First-principles data

Crystal; Symmetry; measured; Theory; Remark; Theoretical band gap [eV]
PrY3S6; P21/m; -; HSE; 4f levels left out; 1.85
monoclinic Ti3Pt4Zn2; #12; -; r²SCAN; -; 0.00
monoclinic MgCo4O8; #12; -; HSE; -; 2.36
monoclinic YMo2SbO9; #15; -; HSE; -; 4.23
monoclinic SrCrP2O7; #14; -; HSE; -; 4.55
RaSbO2Br; Cmcm; -; HSE; -; 3.61
monoclinic Nb4V2C3As3; #15; -; r²SCAN; -; 0.00
cubic Rb2HgTe; #225; -; r2SCAN+rVV10; -; 2.33
Rb2NaSbCl6; Fm-3m; -; r2SCAN+rVV10; -; 3.37
orthorhombic Ti2CuAu; #51; -; r²SCAN; -; 0.00
monoclinic LaCoF7; #14; -; HSE; -; 3.73
Tl3Pb2US6; C2/m; -; HSE; -; 2.36
hexagonal Au2Ga2Sn; #194; -; r²SCAN; -; 0.00
rhombohedral RbYBe2Cl8; #148; -; r2SCAN+rVV10; -; 4.34
tetragonal MnO2; #84; MnO2 (β, P42/mnm): band gap 0.26 eV; r2SCAN+U; -; 2.02
Sr3CaSb2O9; P21/c; -; r²SCAN; -; 2.53
rhombohedral CsPCl6; #166; -; HSE; -; 2.80
triclinic BaZrH2Cl8; #2; -; HSE; -; 4.61
monoclinic KLaSiTe4; #4; -; HSE; -; 1.96
orthorhombic Mg2Sn5; #59; -; HSE; -; 0.00
monoclinic Zr2CuSb; #11; -; r²SCAN; -; 0.00
monoclinic AcNpO4; #15; -; HSE; -; 2.88
monoclinic CsY(CO3)2; #15; -; HSE; -; 6.15
monoclinic Ba4AgAsI2; #10; -; HSE; -; 0.00
orthorhombic Ag2MnBr6; #58; -; r2SCAN+U+rVV10; -; 0.00
tetragonal MnI2Br5; #79; -; HSE; -; 0.00
Sr8AuP5; I-4; -; HSE; -; 1.62
Li2PaTi2S6; C2/m; -; HSE; -; 0.42
orthorhombic Rb2NiPd2S4; #69; -; HSE; -; 2.03
monoclinic K3CuMg2F9; #12; -; r²SCAN; -; 1.13
K2ThRe2N6; C2/m; -; r²SCAN; -; 1.53
rhombohedral Cs2YMg3F12; #166; -; HSE; -; 0.00